FeNi7B4 [Cmm2], +4.5% shear strain between [001] and [010] by OFR2 -> calculated energy gap 0.00 eV
cubic CdIn₃Ir₄Rh₄Al₄ [P4̄3m] by SOGGA -> calculated energy gap 0.00 eV
hexagonal gold copper iron oxide (AuCuFe₂O₄) [P6̄m2] by DFT-HSE06 -> calculated energy gap 0.99 eV
orthorhombic intermetallic Sr₄AuAg₃ [Pmm2], on the lattice of Sr4AuZn3 by HSE12 -> calculated energy gap 0.00 eV
trigonal Ge₆SSe₃Te₂ [P3m1], +3% biaxial strain in the (0001) plane by Hartree-Fock -> calculated energy gap 4.66 eV
orthorhombic beryllium mercury zinc telluride (BeHgZn₃Te₅) [Imm2] by DD-r2SCANH -> calculated energy gap 1.95 eV
CaZnOTe [P63mc], on the lattice of SrZnOTe by WC -> calculated energy gap 1.52 eV
orthorhombic ordered AlSb₀.₈₇₅As₀.₁₂₅ [Fmm2] by DFT-HSE06 -> calculated energy gap 1.71 eV
BaPbAl4S8 [P422], -1.5% biaxial strain in the (100) plane by DFT-HSE06 -> calculated energy gap 4.03 eV
Sn3Nb2SSe9 [P3m1] by DFT-HSE06 -> calculated energy gap 0.00 eV
C7H5IO2 [P21], at 3 GPa by r2SCAN+D3(BJ) -> calculated energy gap 2.03 eV
monoclinic KCN₅O₂ [Cc] by DFT-PBEsol -> calculated energy gap 2.73 eV
Hf2W [C2/m] by HSE12s -> calculated energy gap 0.00 eV
tetragonal intermetallic Y₄Ni₃Pt [P4/mmm] by DFT-HSE06 -> calculated energy gap 0.00 eV
trigonal Hg₃SSe₂ [P3m1] by BLYP -> calculated energy gap 0.00 eV
trigonal intermetallic In₂PdAu₃Sn₃ [P3m1] by DFT-HSE06 -> calculated energy gap 0.00 eV